First-principles data

* amorphous InGaZnO4 of low density (5.53 g/cm³), Ga atom (bonded to 4 O; 3.00 Å from the defect) at an O vacancy holding two H (charge 0; as two H on metals; the missing O was bonded to 2 In and 2 Zn; nearest metals In at 2.0 Å, Zn at 2.2 Å, In at 2.3 Å, Zn at 2.5 Å and Zn at 3.5 Å): r2SCAN meta-GGA (remark: such values missed their lab check; a learned potential made the glass) ⁷¹Ga NMR quadrupolar coupling parameter C_Q 15.0 MHz, electric-field-gradient (EFG) asymmetry η 0.85